| Compound | Symmetry | Functional | Result |
|---|---|---|---|
| Ti2Co3Ge | P63/mmc, no. 194 | r2SCAN meta-GGA | net spin moment 0.1 μ_B/atom |
| Zr4Rh5Ir | C2/m | r2SCAN meta-GGA | reflection dip wavelength λ_dip 490 nm; reflectivity at the dip wavelength 49 % |
| V2W6Mo | P-3m1, no. 164 | r2SCAN meta-GGA | ⟨V_Bader⟩(V) 10.7 Å3; ⟨V_Bader⟩(W) 17.0 Å3; ⟨V_Bader⟩(Mo) 14.5 Å3 |
| Cs2HgBe2I6 | P-1, no. 2 | r2SCAN+rVV10 | nearest-neighbour bond length d(Be–I) 2.37 Å; nearest-neighbour bond length d(Cs–Hg) 3.78 Å |
| GaICl | C2/m, no. 12 | r2SCAN+rVV10 | hole effective mass at 8° from the a axis 0.48 m₀; m_h* perpendicular to that direction 2.2 m₀ |
| Sc3IrGa2 | P4/mmm, no. 123 | r2SCAN meta-GGA | perceptual lightness L* 80; CIE a* 0.00; CIE b* 3; chroma in the CIE L*a*b* colour space 3 |
| YRhIr2B | P4/mmm, no. 123 | r2SCAN meta-GGA | ρλ along the worst axis 13.5 ×10⁻¹⁶ Ω m² |
| Y2CoPt | Pmc21, no. 26 | r2SCAN meta-GGA | net spin moment 0.0 μ_B/atom |
| Ag5Al7 | Pmm2, no. 25 | r2SCAN meta-GGA | atomic volume 16 Å3/atom |
| Li4Al3Ge3O12I sodalite | - | r2SCAN meta-GGA | n-type DOS effective mass 0.47 m₀; conduction-band effective DOS at 300 K 8.1e+18 cm^-3; energy offset of the second conduction band from the first 1.49 eV; effective mass of a hole (m*_h) 29 m₀; effective hole mass for density of states calculations 31 m₀; effective DOS N_v (T = 300 K) 4.4e+21 cm^-3 |
| NdAuGe | P63mc, no. 186 | r2SCAN meta-GGA | occupation n_5d per Nd atom 2.1; barycentre of the filled part of the Nd 5d band referenced to the Fermi energy -2.97 eV; occupation n_5d per Au atom 9.5; barycentre of the filled part of the Au 5d band referenced to the Fermi energy -5.45 eV; occupation n_4s per Ge atom 1.4; barycentre of the filled part of the Ge 4s band referenced to the Fermi energy -9.01 eV |
| La2PtGe3 | Fmmm, no. 69 | r2SCAN meta-GGA | ⟨V_Bader⟩(La) 22.6 Å3; ⟨V_Bader⟩(Pt) 26.9 Å3; ⟨V_Bader⟩(Ge) 22.5 Å3 |
| CaNi2Sn | Pmma, no. 51 | r2SCAN meta-GGA | N(E_F) 0.78 per eV per atom |
| La3AuAl3Ge2 | P-62m, no. 189 | r2SCAN meta-GGA | mean imaginary dielectric constant ε₂ due to interband transitions at wavelengths of 800 to 2500 nm 31 |
| Zr2SnSb3 | P-4m2 | r2SCAN meta-GGA | ⟨V_Bader⟩(Zr) 16.0 Å3; ⟨V_Bader⟩(Sn) 24.1 Å3; ⟨V_Bader⟩(Sb) 29.7 Å3 |
| BaCaAg10 | Pmmm, no. 47 | r2SCAN meta-GGA | interband ε_2 at 3 eV 2.2; interband ε_2 at 5 eV 4.3 |
| KAgSeF6 | P312, no. 149 | r2SCAN meta-GGA | V_zz at the K nucleus 0.32 ×10²¹ V/m²; potassium electric field gradient (EFG) asymmetry parameter 0.00; K quadrupolar coupling magnitude 0.468 MHz; highest K NQR frequency 0.234 MHz; V_zz at the Ag nucleus 5.44 ×10²¹ V/m²; silver electric field gradient (EFG) asymmetry parameter 0.00 |
| HfZrTiPd4As4 | Pm, no. 6 | r2SCAN meta-GGA | nearest-neighbour bond length d(Pd–As) 2.44 Å; nearest-neighbour bond length d(Hf–As) 2.64 Å; nearest-neighbour bond length d(Ti–As) 2.67 Å; nearest-neighbour bond length d(Zr–As) 2.73 Å |
| EuMnOsP2 | I-4m2, no. 119 | r2SCAN meta-GGA | N(E_F) 0.53 per eV per atom |
| Ni2Ta9S6 | P-62m, no. 189 | r2SCAN meta-GGA | 11 component of the elastic stiffness tensor in Voigt notation 213 GPa; 12 component of the elastic stiffness tensor in Voigt notation 103 GPa; 13 component of the elastic stiffness tensor in Voigt notation 93.7 GPa; 33 component of the elastic stiffness tensor in Voigt notation 265 GPa; 44 component of the elastic stiffness tensor in Voigt notation 73.7 GPa |
| Sc6Sb2As3Te | C2/m, no. 12 | r2SCAN meta-GGA | occupation n_3d per Sc atom 1.8; barycentre of the filled part of the Sc 3d band referenced to the Fermi energy -2.76 eV; occupation n_5s per Sb atom 1.6; barycentre of the filled part of the Sb 5s band referenced to the Fermi energy -9.57 eV; occupation n_5p per Sb atom 4.0; barycentre of the filled part of the Sb 5p band referenced to the Fermi energy -2.64 eV |
| Rb3ZnH5 | I4/mcm, no. 140 | r2SCAN meta-GGA | 11 component of the elastic stiffness tensor in Voigt notation 25.3 GPa; 12 component of the elastic stiffness tensor in Voigt notation 9.1 GPa; 13 component of the elastic stiffness tensor in Voigt notation 10.3 GPa; 33 component of the elastic stiffness tensor in Voigt notation 34.0 GPa; 44 component of the elastic stiffness tensor in Voigt notation 12.0 GPa; 66 component of the elastic stiffness tensor in Voigt notation 12.0 GPa |
| Sc5IrCu4 | P4/mmm | r2SCAN meta-GGA | ΔE_f -0.4 eV atom⁻¹ |
| CaZrZn17 | R3m, no. 160 | r2SCAN meta-GGA | occupation n_4d per Zr atom 3.9; barycentre of the filled part of the Zr 4d band referenced to the Fermi energy -1.84 eV; occupation n_3d per Zn atom 10; barycentre of the filled part of the Zn 3d band referenced to the Fermi energy -7.86 eV |